Calculations on Zn4MnO5 (I-4) with r²SCAN+U yield a formation enthalpy of -1.74 eV/atom.

With DFT (PBEsol), we obtain for Fe5AlS8 (F-43m) a formation enthalpy of -0.60 eV/atom.

With r2SCAN meta-GGA, we obtain for Be1 Te4 Zn3 (No. 215) a formation enthalpy of -0.53 eV/atom.

Calculations on Ge2 Se1 Zn1 (No. 160) with r2SCAN meta-GGA yield a formation enthalpy of -0.30 eV/atom.